ZnZrN2 (R-3m) was studied in r2SCAN+D4 with independent particles and r2SCAN+D4's gap, where absorption reaches 1 per μm (remark: by direct transitions alone, 0.65 eV above the indirect gap), where its E(α = 1 μm⁻¹) equals 1.45 eV. Within r2SCAN with independent particles and HSE06's gap, where absorption reaches 1 per μm, Zn4Al4Mo3O16 (P63mc) is found to have an E(α = 1 μm⁻¹) of 3.14 eV. As1 K1 Mo1 O6 (Fddd) was studied in r2SCAN with independent particles and HSE06's gap, where absorption reaches 1 per μm (remark: 0.41 eV above the gap), where its E(α = 1 μm⁻¹) equals 4.59 eV. Cs2 F5 O1 V1 (Cm) was studied in an independent-particle absorption spectrum (r2SCAN, shifted to HSE06's gap) (remark: by direct transitions alone, 0.07 eV above the indirect gap), where its E(α = 1 μm⁻¹) equals 4.96 eV. Within r2SCAN+rVV10 with independent particles and G0W0's gap, where absorption reaches 1 per μm, I1 Nb1 Te1 (R3m) (remark: by direct transitions alone, 0.53 eV above the indirect gap) is found to have an E(α = 1 μm⁻¹) of 1.55 eV. Within r2SCAN with independent particles and HSE06's gap, where absorption reaches 1 per μm, As1 B1 Li2 O4 (Cc) (gap: HSE06, wavelength: 589, thickness: 500) (remark: by direct transitions alone, 0.13 eV above the indirect gap) is found to have an E(α = 1 μm⁻¹) of 5.79 eV. Au2 H6 K1 Na1 (P4/nmm) was studied in an independent-particle absorption spectrum (r2SCAN, shifted to HSE06's gap) (remark: by direct transitions alone, 0.05 eV above the indirect gap), where its E(α = 1 μm⁻¹) equals 1.61 eV. Within r2SCAN+rVV10 with independent particles and HSE06's gap, where absorption reaches 1 per μm, germanium telluride (GeTe) (Cmc21) (remark: by direct transitions alone, 0.44 eV above the indirect gap) is found to have an E(α = 1 μm⁻¹) of 1.30 eV. I2 In1 Rb1 (P4/mmm) was studied in r2SCAN+rVV10 with independent particles and r2SCAN+rVV10's gap, where absorption reaches 1 per μm (remark: by direct transitions alone, 0.73 eV above the indirect gap), where its E(α = 1 μm⁻¹) equals 3.02 eV. Cs3 Na1 O2 (R-3m) was studied in r2SCAN+rVV10 with independent particles and r2SCAN+rVV10's gap, where absorption reaches 1 per μm (remark: by direct transitions alone, 0.33 eV above the indirect gap), where its E(α = 1 μm⁻¹) equals 1.46 eV. PbFCl-type zirconium oxysulfide was studied in r2SCAN with independent particles and r2SCAN's gap, where absorption reaches 1 per μm, where its E(α = 1 μm⁻¹) equals 2.02 eV. Li3Ge4Cl11 (C2) (gap: HSE06, wavelength: 589, thickness: 500) was studied in r2SCAN+D4 with independent particles and HSE06's gap, where absorption reaches 1 per μm (remark: by direct transitions alone, 0.07 eV above the indirect gap), where its E(α = 1 μm⁻¹) equals 3.28 eV. K2 P3 (Fmmm) was studied in r2SCAN+rVV10 with independent particles and r2SCAN+rVV10's gap, where absorption reaches 1 per μm, where its E(α = 1 μm⁻¹) equals 1.29 eV. Within r2SCAN+rVV10 with independent particles and HSE06's gap, where absorption reaches 1 per μm, Ba2 I2 O1 (Ibam) (remark: by direct transitions alone, 0.86 eV above the indirect gap) is found to have an E(α = 1 μm⁻¹) of 4.88 eV. Within r2SCAN+rVV10 with independent particles and HSE06's gap, where absorption reaches 1 per μm, MgCl2 (Pnma) (gap: HSE06, wavelength: 589, thickness: 500) is found to have an E(α = 1 μm⁻¹) of 6.88 eV. Within r2SCAN+rVV10 with independent particles and HSE06's gap, where absorption reaches 1 per μm, F1 Sb1 Se2 Sr1 (P21/c) is found to have an E(α = 1 μm⁻¹) of 1.28 eV.